First-principles data

With r2SCAN+rVV10, we obtain for Cd2GeI6 in R-3m a net moment of 0.00 μB per atom. With r2SCAN+rVV10, we obtain for DyICl2 in C2/m (remark: 4f moments left out) a net moment of 0.00 μB per atom. Calculations on Ti11O18 in P1 with r2SCAN (remark: the magnetic order is undecided) yield a net moment of 0.01 μB per atom. With r2SCAN, we obtain for V3Fe in Pm-3n a net moment of 0.00 μB per atom. Calculations on HgPb2Sb2 in R-3m with r2SCAN+rVV10 yield a net moment of 0.00 μB per atom. With r2SCAN+rVV10, we obtain for DyAlCO in P6_3mc (remark: 4f moments left out) a net moment of 0.00 μB per atom. With r2SCAN, we obtain for Fe5Co in P-3m1 a net moment of 2.50 μB per atom. With r2SCAN, we obtain for antifluorite Li2Te a net moment of 0.00 μB per atom. Calculations on KNd(SO4)2 in P-1 with r2SCAN+rVV10 (remark: 4f moments left out) yield a net moment of 0.00 μB per atom. Calculations on Tb3Ni6Ga2 in Im-3m with r2SCAN (remark: 4f moments left out) yield a net moment of 0.00 μB per atom. Calculations on TlP in C2/m with r2SCAN yield a net moment of 0.00 μB per atom. Calculations on MgTa2O6 in Pnma with HSEsol yield a net moment of 0.00 μB per atom. Calculations on Rb3ErO3 in C2/m with r2SCAN+rVV10 (remark: 4f moments left out) yield a net moment of 0.00 μB per atom. With r2SCAN, we obtain for scheelite-type AgTcO4 a net moment of 0.00 μB per atom. With r2SCAN, we obtain for CdSn3Nb2O9 in Cm a net moment of 0.00 μB per atom. With PBE0, we obtain for KZrSnF7 in Pnma a net moment of 0.00 μB per atom.